DFT results

compound & symmetry & case & theory & result \\
\hline
arsenic triselenide (As₂Se₃) & - & two-dimensional (2D) nanosheet & PBE+D3(BJ) & electron affinity 4.33 eV \\
aluminum monoselenide (AlSe) & - & two-dimensional (2D) nanosheet, +0.75% uniaxial strain along a shortest lattice vector & DFT-LDA & hole mass (harmonic mean over directions) 0.726 m_e; energy relative to the unstrained cell 0.371 meV/atom; uniaxial stress, positive in tension 0.333 N/m \\
WMoS₃Se & No. 156 & +1% biaxial strain in the (0001) plane & rev-vdW-DF2 & electron effective mass 0.60 electron masses \\
B₂NSb & No. 35 & - & r2SCAN+D3(BJ) & formation energy 0.61 eV per atom \\